First-principles data

Task: estimate the DFT (LDA) result for TiCoNiAl5 intermetallic in I4mm, tetragonal.
Answer: density of states N(E) averaged over approximately EF ± 0.4 eV 0.428 states/eV per atom

Q: What does DFT-r2SCAN give for a neutral W-on-Nb antisite in NbWCo4 in P-3m1 (36-atom cell)?
A: The density of states N(E) averaged over approximately EF ± 0.4 eV is 1.405 states/eV per atom.

Task: estimate the DFT-PBEsol result for titanium phosphide (Ti4P3) in I-43d, cubic.
Answer: density of states N(E) averaged over approximately EF ± 0.4 eV 0.688 states/eV per atom

Task: estimate the EV93 result for Ta2Ru3Co3 intermetallic in P-4m2, tetragonal.
Answer: density of states N(E) averaged over approximately EF ± 0.4 eV 1.121 states/eV per atom

Q: What does DFT-HSE06 give for a gallium substitutional on boron (Ga_B) (site 1 of 3) in niobium boride (Nb2B3) in C2/c, monoclinic (1 in 30)?
A: The density of states N(E) averaged over approximately EF ± 0.4 eV is 0.242 states/eV per atom.

Task: estimate the DFT-r2SCAN result for hafnium zirconium tantalum nitride (Hf9Zr13Ta2N24) in P3, trigonal (far pair).
Answer: density of states N(E) averaged over approximately EF ± 0.4 eV 0.264 states/eV per atom

Task: estimate the DFT (LDA) result for a neutral vacancy on the gallium sublattice (V_Ga) in scandium gallium telluride (Sc5Ga2Te) in Fmmm, orthorhombic (32-atom cell).
Answer: density of states N(E) averaged over approximately EF ± 0.4 eV 1.221 states/eV per atom

Q: What does DFT-r2SCAN give for Ti5Ir3 in P63/mcm?
A: The density of states N(E) averaged over approximately EF ± 0.4 eV is 1.003 states/eV per atom.

Task: estimate the TM result for a neutral vacancy on the niobium sublattice (v_Nb) in tantalum niobium vanadium carbide (Ta3Nb2VC6) in C2/m, monoclinic (36-atom cell).
Answer: density of states N(E) averaged over approximately EF ± 0.4 eV 0.343 states/eV per atom

Task: estimate the r2SCAN+SOC result for P substituting for As in Sc5Co2As in Fmmm (1 in 4).
Answer: density of states N(E) averaged over approximately EF ± 0.4 eV 0.949 states/eV per atom

Q: What does HSE12s give for LaNiN in P42/mmc?
A: The density of states N(E) averaged over approximately EF ± 0.4 eV is 0.107 states/eV per atom.

Task: estimate the vdW-DF-cx result for a silver substitutional on iridium (Ag_Ir) in titanium iridium silicide (Ti3Ir2Si3) in Cmcm, orthorhombic (1 in 12).
Answer: density of states N(E) averaged over approximately EF ± 0.4 eV 0.655 states/eV per atom

Q: What does DFT (LDA) give for MgSc2Hf intermetallic in R-3m, rhombohedral?
A: The density of states N(E) averaged over approximately EF ± 0.4 eV is 1.284 states/eV per atom.

Q: What does DFT-r2SCAN give for a neutral C vacancy in Si4CGe3 in P-4m2 (64-atom cell)?
A: The density of states N(E) averaged over approximately EF ± 0.4 eV is 0.128 states/eV per atom.

Q: What does DFT-r2SCAN give for Ti substituting for Ga in D03 Fe3Ga in Fm-3m (1 in 8) (remark: doubtful)?
A: The density of states N(E) averaged over approximately EF ± 0.4 eV is 0.673 states/eV per atom, the spin polarization near the Fermi level is -48.68 %, the cell spin magnetic moment is 59.94 μ_B and the largest local magnetic moment (spin contribution) is 2.745 μ_B.

Q: What does DFT-HSE06 give for tantalum aluminum germanide (Ta4AlGe) in I422, tetragonal?
A: The density of states N(E) averaged over approximately EF ± 0.4 eV is 0.455 states/eV per atom.